Computed values

Compound	Case	Method	Remark	Minimum O(molecule)–W(surface) distance [angstrom]	Minimum H(molecule)–S(surface) distance [angstrom]	net Bader charge on the adsorbed molecule [e]
bare W(110)	H2O adsorbed on a full inhibitor layer of butanethiol (bound by BuSH → C4H9S* + ½ H2; 6.1 per nm²), 1.48 nm² cell	r²SCAN+rVV10	includes a rearrangement of the surface	2.35	2.35	-0.04